First-principles data

| Formula | System | Functional | Remark | Bader charge on the attacked Mg atom [e] | Bader charge q(O) of the leaving atom [e] |
|---|---|---|---|---|---|
| amorphous MgSiO3 | reaction Mg-O + HCl → Mg-Cl + H-O of one molecule with one Mg-O bond, at one 1.92 Å bond picked as typical, with the attacked Mg bonded to 6 O, and the leaving O to 1 Si and 2 Mg at angles of 127° and 128° to the bond, before the molecule comes | r2SCAN+rVV10 | a learned potential made the glass | 1.71 | -1.63 |
| CaMgSi$_2$O$_6$ in non-crystalline form | reaction Mg-O + HF → Mg-F + H-O of one molecule with one Mg-O bond, at one 1.92 Å bond picked for a low transition state, with the attacked Mg bonded to 5 O, and the leaving O to 1 Si, 1 Mg and 1 Ca at angles of 119° and 131° to the bond, before the molecule comes | r2SCAN+rVV10 | a learned potential made the glass | 1.69 | -1.60 |